Calculated properties

YCuMgS3 in Cmcm; HSE06; computed energy gap 2.13 eV
Ba2CaPuO6 in P2_1/c; r2SCAN; computed energy gap 0.76 eV